At the PET-OMAD-S (machine-learned potential) level, AgGeLi2 in F-43m shows a bulk modulus of 58 GPa.

At the GGA-PBEsol level, Al2GaN3 in I-4m2 shows a bulk modulus of 198 GPa.

According to GGA-PBEsol, AlBaGeH in P3m1 has a bulk modulus of 51 GPa.

According to PET-OMAD-S (machine-learned potential), K4Mg4PSb3 in I4mm has a bulk modulus of 23 GPa.

At the GGA-PBEsol level, RbYTe2 in R-3m shows a bulk modulus of 30 GPa.

At the PET-OMAD-S (machine-learned potential) level, Ga2PSb in P3m1 shows a bulk modulus of 61 GPa.

At the r²SCAN level, Hf2CO in P-3m1 shows a bulk modulus of 220 GPa.

At the GGA-PBEsol level, C2SiTa in P-4m2 shows a bulk modulus of 205 GPa.